{"compound": "otherwise H-covered Ge(001)-2×1", "system": "reaction CH3* + H* → CH4(g) (recombinative desorption) at facing atoms of two dimer rows (Ge-CH3 and Ge-H), 2.56 nm² cell", "method": "r2SCAN+rVV10", "transition-state interatomic distance of the C–H bond made in the reaction [Å]": 1.47, "d(Ge–C) at the TS (bond cleaved) [Å]": 2.53, "d(Ge–H) at the TS (bond cleaved) [Å]": 1.78, "lower bound on the TS imaginary frequency [cm^-1]": 1094}